Computed values

Calculations on gaseous AlMe(NHMe) (name: methyl(methylamido)aluminium) with binary-encounter-Bethe (BEB) theory on Hartree-Fock orbitals with an ωB97M-V threshold (remark: not checked against measurements) yield a total electron ionization cross section at 50 eV of 11.3 Å², a total electron ionization cross section at 70 eV of 11.6 Å², a total electron ionization cross section at 100 eV of 11.1 Å², a total electron ionization cross section at 200 eV of 8.54 Å², a total electron ionization cross section at 500 eV of 4.90 Å² and a total electron ionization cross section at 1000 eV of 2.94 Å². With binary-encounter-Bethe (BEB) theory on Hartree-Fock orbitals with an ωB97M-V threshold, we obtain for gaseous Mo(acac) (name: (acetylacetonato)molybdenum) (remark: not checked against measurements; Hartree-Fock's electronic state may differ from DFT's; a ground state's spin is unsure) a total electron ionization cross section at 50 eV of 17.7 Å², a total electron ionization cross section at 70 eV of 18.8 Å², a total electron ionization cross section at 100 eV of 18.5 Å², a total electron ionization cross section at 200 eV of 15.0 Å², a total electron ionization cross section at 500 eV of 8.97 Å² and a total electron ionization cross section at 1000 eV of 5.49 Å². Calculations on gaseous HfMe(OMe) (name: methoxo(methyl)hafnium) with binary-encounter-Bethe (BEB) theory on Hartree-Fock orbitals with an ωB97M-V threshold (remark: not checked against measurements; Hartree-Fock's electronic state may differ from DFT's) yield a total electron ionization cross section at 50 eV of 12.5 Å², a total electron ionization cross section at 70 eV of 12.8 Å², a total electron ionization cross section at 100 eV of 12.2 Å², a total electron ionization cross section at 200 eV of 9.57 Å², a total electron ionization cross section at 500 eV of 5.58 Å² and a total electron ionization cross section at 1000 eV of 3.38 Å². Calculations on gaseous Ru(CO)4(PMe3) (name: tetracarbonyl(trimethylphosphine)ruthenium) with binary-encounter-Bethe (BEB) theory on Hartree-Fock orbitals with an ωB97M-V threshold (remark: not checked against measurements; Hartree-Fock's electronic state may differ from DFT's) yield a total electron ionization cross section at 50 eV of 24.3 Å², a total electron ionization cross section at 70 eV of 26.5 Å², a total electron ionization cross section at 100 eV of 26.5 Å², a total electron ionization cross section at 200 eV of 22.0 Å², a total electron ionization cross section at 500 eV of 13.3 Å² and a total electron ionization cross section at 1000 eV of 8.20 Å². With binary-encounter-Bethe (BEB) theory on Hartree-Fock orbitals with an ωB97M-V threshold, we obtain for gaseous Ti(OtBu) (name: (tert-butoxo)titanium) (remark: not checked against measurements; Hartree-Fock's electronic state may differ from DFT's; a ground state's spin is unsure) a total electron ionization cross section at 50 eV of 15.6 Å², a total electron ionization cross section at 70 eV of 16.3 Å², a total electron ionization cross section at 100 eV of 15.9 Å², a total electron ionization cross section at 200 eV of 12.6 Å², a total electron ionization cross section at 500 eV of 7.48 Å² and a total electron ionization cross section at 1000 eV of 4.56 Å². With binary-encounter-Bethe (BEB) theory on Hartree-Fock orbitals with an ωB97M-V threshold, we obtain for gaseous Fe(CO)2(NO) (name: dicarbonyl(nitrosyl)iron) (remark: not checked against measurements; its ionization threshold is unsure; Hartree-Fock's electronic state may differ from DFT's; spin-contaminated) a total electron ionization cross section at 50 eV of 8.70 Å², a total electron ionization cross section at 70 eV of 9.95 Å², a total electron ionization cross section at 100 eV of 10.4 Å², a total electron ionization cross section at 200 eV of 9.32 Å², a total electron ionization cross section at 500 eV of 6.08 Å² and a total electron ionization cross section at 1000 eV of 3.86 Å². With binary-encounter-Bethe (BEB) theory on Hartree-Fock orbitals with an ωB97M-V threshold, we obtain for gaseous Mo(iPrCp)H2 (name: dihydrido(isopropylcyclopentadienyl)molybdenum) (remark: not checked against measurements; Hartree-Fock's electronic state may differ from DFT's) a total electron ionization cross section at 50 eV of 22.5 Å², a total electron ionization cross section at 70 eV of 23.7 Å², a total electron ionization cross section at 100 eV of 23.0 Å², a total electron ionization cross section at 200 eV of 18.2 Å², a total electron ionization cross section at 500 eV of 10.7 Å² and a total electron ionization cross section at 1000 eV of 6.47 Å². With binary-encounter-Bethe (BEB) theory on Hartree-Fock orbitals with an ωB97M-V threshold, we obtain for gaseous Hf(MeCp)(NMe2)3 (name: tris(dimethylamido)(methylcyclopentadienyl)hafnium) (remark: not checked against measurements; Hartree-Fock's electronic state may differ from DFT's) a total electron ionization cross section at 50 eV of 38.3 Å², a total electron ionization cross section at 70 eV of 40.7 Å², a total electron ionization cross section at 100 eV of 39.8 Å², a total electron ionization cross section at 200 eV of 31.7 Å², a total electron ionization cross section at 500 eV of 18.6 Å² and a total electron ionization cross section at 1000 eV of 11.3 Å². Calculations on gaseous W(CO)2(N2) (name: dicarbonyl(dinitrogen)tungsten) with binary-encounter-Bethe (BEB) theory on Hartree-Fock orbitals with an ωB97M-V threshold (remark: not checked against measurements; Hartree-Fock's electronic state may differ from DFT's) yield a total electron ionization cross section at 50 eV of 13.9 Å², a total electron ionization cross section at 70 eV of 14.8 Å², a total electron ionization cross section at 100 eV of 14.6 Å², a total electron ionization cross section at 200 eV of 12.0 Å², a total electron ionization cross section at 500 eV of 7.25 Å² and a total electron ionization cross section at 1000 eV of 4.45 Å². With binary-encounter-Bethe (BEB) theory on Hartree-Fock orbitals with an ωB97M-V threshold, we obtain for gaseous MoH(CO)2 (name: dicarbonylhydridomolybdenum) (remark: not checked against measurements; Hartree-Fock's electronic state may differ from DFT's) a total electron ionization cross section at 50 eV of 10.8 Å², a total electron ionization cross section at 70 eV of 11.6 Å², a total electron ionization cross section at 100 eV of 11.4 Å², a total electron ionization cross section at 200 eV of 9.38 Å², a total electron ionization cross section at 500 eV of 5.68 Å² and a total electron ionization cross section at 1000 eV of 3.49 Å². Calculations on gaseous RhCp(C2H4)(CO) (name: carbonyl(cyclopentadienyl)(ethylene)rhodium) with binary-encounter-Bethe (BEB) theory on Hartree-Fock orbitals with an ωB97M-V threshold (remark: not checked against measurements; Hartree-Fock's electronic state may differ from DFT's) yield a total electron ionization cross section at 50 eV of 21.7 Å², a total electron ionization cross section at 70 eV of 23.3 Å², a total electron ionization cross section at 100 eV of 23.0 Å², a total electron ionization cross section at 200 eV of 18.7 Å², a total electron ionization cross section at 500 eV of 11.2 Å² and a total electron ionization cross section at 1000 eV of 6.86 Å². Calculations on gaseous AlH(iBu) (name: hydrido(isobutyl)aluminium) with binary-encounter-Bethe (BEB) theory on Hartree-Fock orbitals with an ωB97M-V threshold (remark: not checked against measurements) yield a total electron ionization cross section at 50 eV of 14.3 Å², a total electron ionization cross section at 70 eV of 14.7 Å², a total electron ionization cross section at 100 eV of 14.0 Å², a total electron ionization cross section at 200 eV of 10.7 Å², a total electron ionization cross section at 500 eV of 6.12 Å² and a total electron ionization cross section at 1000 eV of 3.67 Å². Calculations on gaseous AlH(OH2) (name: aquahydridoaluminium) with binary-encounter-Bethe (BEB) theory on Hartree-Fock orbitals with an ωB97M-V threshold (remark: not checked against measurements; a structure keeps a stray imaginary mode) yield a total electron ionization cross section at 50 eV of 7.38 Å², a total electron ionization cross section at 70 eV of 7.13 Å², a total electron ionization cross section at 100 eV of 6.49 Å², a total electron ionization cross section at 200 eV of 4.76 Å², a total electron ionization cross section at 500 eV of 2.67 Å² and a total electron ionization cross section at 1000 eV of 1.59 Å². Calculations on gaseous Rh(CO)(NH3) (name: ammine(carbonyl)rhodium) with binary-encounter-Bethe (BEB) theory on Hartree-Fock orbitals with an ωB97M-V threshold (remark: not checked against measurements; Hartree-Fock's electronic state may differ from DFT's) yield a total electron ionization cross section at 50 eV of 11.0 Å², a total electron ionization cross section at 70 eV of 11.8 Å², a total electron ionization cross section at 100 eV of 11.7 Å², a total electron ionization cross section at 200 eV of 9.71 Å², a total electron ionization cross section at 500 eV of 5.93 Å² and a total electron ionization cross section at 1000 eV of 3.66 Å². With binary-encounter-Bethe (BEB) theory on Hartree-Fock orbitals with an ωB97M-V threshold, we obtain for gaseous Ru(acac) (name: (acetylacetonato)ruthenium) (remark: not checked against measurements; Hartree-Fock's electronic state may differ from DFT's; a ground state's spin is unsure) a total electron ionization cross section at 50 eV of 19.4 Å², a total electron ionization cross section at 70 eV of 20.7 Å², a total electron ionization cross section at 100 eV of 20.5 Å², a total electron ionization cross section at 200 eV of 16.8 Å², a total electron ionization cross section at 500 eV of 10.1 Å² and a total electron ionization cross section at 1000 eV of 6.19 Å². With binary-encounter-Bethe (BEB) theory on Hartree-Fock orbitals with an ωB97M-V threshold, we obtain for gaseous Mo(NtBu)2Me (name: bis(tert-butylimido)(methyl)molybdenum) (remark: not checked against measurements; Hartree-Fock's electronic state may differ from DFT's) a total electron ionization cross section at 50 eV of 30.2 Å², a total electron ionization cross section at 70 eV of 32.2 Å², a total electron ionization cross section at 100 eV of 31.5 Å², a total electron ionization cross section at 200 eV of 25.2 Å², a total electron ionization cross section at 500 eV of 14.8 Å² and a total electron ionization cross section at 1000 eV of 8.99 Å². With binary-encounter-Bethe (BEB) theory on Hartree-Fock orbitals with an ωB97M-V threshold, we obtain for gaseous Ir(CO)(CNMe) (name: carbonyl(methyl isocyanide)iridium) (remark: not checked against measurements; Hartree-Fock's electronic state may differ from DFT's) a total electron ionization cross section at 50 eV of 14.4 Å², a total electron ionization cross section at 70 eV of 15.3 Å², a total electron ionization cross section at 100 eV of 15.0 Å², a total electron ionization cross section at 200 eV of 12.2 Å², a total electron ionization cross section at 500 eV of 7.35 Å² and a total electron ionization cross section at 1000 eV of 4.50 Å². Calculations on gaseous GeEt (name: ethylgermanium) with binary-encounter-Bethe (BEB) theory on Hartree-Fock orbitals with an ωB97M-V threshold (remark: not checked against measurements) yield a total electron ionization cross section at 50 eV of 9.88 Å², a total electron ionization cross section at 70 eV of 9.93 Å², a total electron ionization cross section at 100 eV of 9.26 Å², a total electron ionization cross section at 200 eV of 6.93 Å², a total electron ionization cross section at 500 eV of 3.89 Å² and a total electron ionization cross section at 1000 eV of 2.32 Å². With binary-encounter-Bethe (BEB) theory on Hartree-Fock orbitals with an ωB97M-V threshold, we obtain for gaseous BH(NH3) (name: amminehydridoboron) (remark: not checked against measurements; a ground state's spin is unsure) a total electron ionization cross section at 50 eV of 6.72 Å², a total electron ionization cross section at 70 eV of 6.70 Å², a total electron ionization cross section at 100 eV of 6.24 Å², a total electron ionization cross section at 200 eV of 4.69 Å², a total electron ionization cross section at 500 eV of 2.66 Å² and a total electron ionization cross section at 1000 eV of 1.59 Å². With binary-encounter-Bethe (BEB) theory on Hartree-Fock orbitals with an ωB97M-V threshold, we obtain for gaseous CH2NMe2 (name: dimethylaminomethyl radical) (remark: not checked against measurements) a total electron ionization cross section at 50 eV of 9.83 Å², a total electron ionization cross section at 70 eV of 10.5 Å², a total electron ionization cross section at 100 eV of 10.2 Å², a total electron ionization cross section at 200 eV of 8.16 Å², a total electron ionization cross section at 500 eV of 4.79 Å² and a total electron ionization cross section at 1000 eV of 2.90 Å². With binary-encounter-Bethe (BEB) theory on Hartree-Fock orbitals with an ωB97M-V threshold, we obtain for gaseous Ge(NHMe)(NEtMe) (name: (ethylmethylamido)(methylamido)germanium) (remark: not checked against measurements) a total electron ionization cross section at 50 eV of 18.8 Å², a total electron ionization cross section at 70 eV of 19.7 Å², a total electron ionization cross section at 100 eV of 19.0 Å², a total electron ionization cross section at 200 eV of 14.8 Å², a total electron ionization cross section at 500 eV of 8.60 Å² and a total electron ionization cross section at 1000 eV of 5.19 Å². With binary-encounter-Bethe (BEB) theory on Hartree-Fock orbitals with an ωB97M-V threshold, we obtain for gaseous BMeBr (name: bromo(methyl)boron) (remark: not checked against measurements) a total electron ionization cross section at 50 eV of 8.67 Å², a total electron ionization cross section at 70 eV of 8.90 Å², a total electron ionization cross section at 100 eV of 8.43 Å², a total electron ionization cross section at 200 eV of 6.41 Å², a total electron ionization cross section at 500 eV of 3.64 Å² and a total electron ionization cross section at 1000 eV of 2.17 Å². With binary-encounter-Bethe (BEB) theory on Hartree-Fock orbitals with an ωB97M-V threshold, we obtain for gaseous WCp2H2 (name: bis(cyclopentadienyl)dihydridotungsten) (remark: not checked against measurements; Hartree-Fock's electronic state may differ from DFT's) a total electron ionization cross section at 50 eV of 27.4 Å², a total electron ionization cross section at 70 eV of 28.6 Å², a total electron ionization cross section at 100 eV of 27.6 Å², a total electron ionization cross section at 200 eV of 21.6 Å², a total electron ionization cross section at 500 eV of 12.6 Å² and a total electron ionization cross section at 1000 eV of 7.59 Å². With binary-encounter-Bethe (BEB) theory on Hartree-Fock orbitals with an ωB97M-V threshold, we obtain for gaseous Zn(allyl) (name: (allyl)zinc) (remark: not checked against measurements) a total electron ionization cross section at 50 eV of 10.5 Å², a total electron ionization cross section at 70 eV of 11.0 Å², a total electron ionization cross section at 100 eV of 10.6 Å², a total electron ionization cross section at 200 eV of 8.49 Å², a total electron ionization cross section at 500 eV of 5.20 Å² and a total electron ionization cross section at 1000 eV of 3.25 Å².